Task: estimate the r2SCAN ΔSCF on r2SCAN+rVV10 geometries result for a C atom (bonded to 3 H and C; one of 6 alike) of intact adsorbed SiH2(NHtBu)2 on hydroxylated (1̄11) face of monoclinic-phase HfO₂ bearing 2.3 terminal and 2.3 bridging OH groups per square nanometer (coverage 0.76 per nm²) (remark: its lab check passed, but had no case like this).
Answer: C 1s core-electron binding energy (CEBE) from the adsorbate-free substrate's vacuum level on a scale anchored to one measured line 289.39 eV

Task: estimate the r2SCAN ΔSCF on r2SCAN+rVV10 geometries result for a C atom (in C2H5Zn; bonded to 2 H, C and Zn) of reacted ZnEt2 (split into C2H5Zn (on O) and C2H5 (on Al)) on clean (0001)-oriented α-Al₂O₃ surface (coverage 0.73 per nm²) (remark: its lab check passed, but had no case like this; other products may be lower).
Answer: C 1s core-electron binding energy (CEBE) from the adsorbate-free substrate's vacuum level on a scale anchored to one measured line 288.81 eV

Task: estimate the RPBE ΔSCF on r2SCAN+rVV10 geometries result for a C atom (in C12H10Mo; bonded to H and 2 C, and to 2 Ru of the surface) of reacted Mo(C6H6)2 (split into C12H10Mo (on Ru) and 2 × H (on Ru)) on Ru(0001) (clean surface) (coverage 0.99 per nm²) (remark: its lab check passed, but had no case like this; other products may be lower).
Answer: C 1s binding energy (referenced to the Fermi level, calibrated to one measured line) 284.75 eV

Task: estimate the PBEsol ΔSCF on r2SCAN+rVV10 geometries result for a C atom (in C3H9AlNO; bonded to 3 H and C; one of 2 alike) of the adsorbed product of the step O-AlMe(OiPr)* + NH3 → O-Al(NH2)(OiPr)* + CH4 (earlier: AlMe2(OiPr) monomer binds at O-H and loses Me as CH4) on α-cristobalite SiO2(101) with 4.9 single silanols per nm² (coverage 0.61 per nm²) (remark: its lab check passed, but had no case like this; the product may have lower forms).
Answer: C 1s core-electron binding energy (CEBE) from the adsorbate-free substrate's vacuum level on a scale anchored to one measured line 290.04 eV

Task: estimate the PBEsol ΔSCF on r2SCAN+rVV10 geometries result for a C atom (in C5H4; bonded to 2 C, and to 2 Mo of the surface) of the adsorbed product of the step C5H5* → C5H4* + H* (earlier: Cp is adsorbed alone) on Mo(110) (clean surface) (coverage 0.89 per nm²) (remark: its lab check passed, but had no case like this; the product may have lower forms).
Answer: C 1s binding energy (referenced to the Fermi level, calibrated to one measured line) 284.08 eV

Task: estimate the r2SCAN ΔSCF on r2SCAN+rVV10 geometries result for a C atom (in C4H14N3Ti; bonded to 3 H and N; one of 4 alike) of the adsorbed product of the step N-Ti(NMe2)3* + NH3 → N-Ti(NH2)(NMe2)2* + HNMe2 (earlier: Ti(NMe2)4 binds at N-H and loses NMe2 as HNMe2) on β-Si₃N₄(0001) slab terminated by 6.0 NH₂ and 6.0 NH per square nanometer of surface (coverage 0.67 per nm²) (remark: its lab check passed, but had no case like this; the product may have lower forms).
Answer: C 1s core-electron binding energy (CEBE) from the adsorbate-free substrate's vacuum level on a scale anchored to one measured line 289.82 eV

Task: estimate the PBEsol ΔSCF on r2SCAN+rVV10 geometries result for a C atom (bonded to 2 O and C, and to N of the surface) of intact adsorbed CF3COOH on clean TiN(100) (coverage 0.86 per nm²) (remark: its lab check passed, but had no case like this; at best metastable, as a reacted form is lower).
Answer: C 1s binding energy (referenced to the Fermi level, calibrated to one measured line) 289.20 eV

Q: What does PBEsol ΔSCF on r2SCAN+rVV10 geometries give for a C atom (bonded to 2 H and 2 C; C-C 1.50 to 1.52 Å) of intact adsorbed Ru(EtCp)2 on bare RuAl(110) (coverage 1.00 per nm²) (remark: its lab check passed, but had no case like this; partly dissociated, with a bond stretched by over 18%; at best metastable, as a reacted form is lower)?
A: The C 1s binding energy (referenced to the Fermi level, calibrated to one measured line) is 285.12 eV.

Task: estimate the PBEsol ΔSCF on r2SCAN+rVV10 geometries result for a C atom (in C2H6N; bonded to 3 H and N; one of 2 alike) of the adsorbed product of the step SiMe3(NMe2) → SiMe3* + NMe2* on bare Ge(100) slab with p(2×2) dimer buckling (coverage 0.78 per nm²) (remark: its lab check passed, but had no case like this; the product may have lower forms).
Answer: C 1s core-electron binding energy (CEBE) from the adsorbate-free substrate's vacuum level on a scale anchored to one measured line 289.77 eV

Task: estimate the r2SCAN ΔSCF on r2SCAN+rVV10 geometries result for a C atom (bonded to 3 H and C) of intact adsorbed HNEtMe on bare Si(100) slab with p(2×2) dimer buckling (coverage 0.85 per nm²).
Answer: C 1s core-electron binding energy (CEBE) from the adsorbate-free substrate's vacuum level on a scale anchored to one measured line 290.63 eV

Task: estimate the r2SCAN ΔSCF on r2SCAN+rVV10 geometries result for a C atom (bonded to 2 O and C) of intact adsorbed acetic acid on a-InGaZnO₄ with OH coverage of 6.9 nm⁻² (coverage 0.86 per nm²) (remark: its lab check passed, but had no case like this; one small patch, and a learned potential made the glass; the surface is metastable, as it has a lower form; less sure, as electrons probably drifted into a level that the hole pulls down).
Answer: C 1s core-electron binding energy (CEBE) from the adsorbate-free substrate's vacuum level on a scale anchored to one measured line 294.14 eV